First-principles data

PBEsol predicts that tetragonal Cd3Be2S3Te2 (I-4m2, #119) (remark: without LO-TO splitting) has a top optical phonon of 489 cm-1.